With PBEsol+D3, we obtain for a 2D sheet of ordered InSe0.5S0.5 [P-3m1] (3 layers) (remark: doubtful) a valence band maximum below the vacuum level of 5.7 eV.